Calculated properties

When Si on Hf's site next to interstitial Cu in monoclinic HfO2 (P21/c) (charge +1) is calculated with r²SCAN, the q_Bader(O) for one atom 3.9 Å from the defect center is -1.36 e.
We ran r²SCAN on a complex of Ca at the Zr position and Ti at the Zr position in m-ZrO2 (in the q = -2 charge state) and found that its q_Bader(O) for one atom 0.8 Å from the defect center is -1.18 e, its q_Bader(O) for one atom 2.3 Å from the defect center is -1.27 e, its q_Bader(O) for one atom 2.4 Å from the defect center is -1.25 e, its q_Bader(O) for one atom 2.5 Å from the defect center is -1.35 e, its 2-atom average of the O net atomic charge (Bader) at 3.0 Å from the defect center is -1.31 e and its q_Bader(Zr) for one atom 3.1 Å from the defect center is 2.65 e.
We ran r²SCAN on Li on Ga's site next to Li on Ga's site in β-Ga2O3 (C2/m) (charge 0, on the Ga site with 4 O at 1.84 to 1.87 Å) and found that its 4-atom average of the O net atomic charge (Bader) at 1.8 Å from the defect center is -0.71 e, its 2-atom average of the O net atomic charge (Bader) at 2.2 Å from the defect center is -1.31 e, its 4-atom average of the Ga net atomic charge (Bader) at 3.5 Å from the defect center is 1.90 e, its 2-atom average of the O net atomic charge (Bader) at 3.6 Å from the defect center is -1.34 e and its 2-atom average of the Ga net atomic charge (Bader) at 4.1 Å from the defect center is 1.99 e.
When an O atom (in C4H10O2Sb; bonded to C and Sb; accepting an H bond from O; one of 2 alike) of the adsorbed product of the step O-H* + Sb(OEt)3 → O-Sb(OEt)2* + EtOH on hydroxylated α-Al2O3(0001) (15.3 bridging OH/nm²) (surface coverage 0.73 nm⁻²) is calculated with r²SCAN on r²SCAN+rVV10 geometries (remark: the product may have lower forms), the ground-state q_Bader(O) is -1.22 e and the max–min spread in initial-state O 1s chemical shifts among like atoms is 0.17 eV.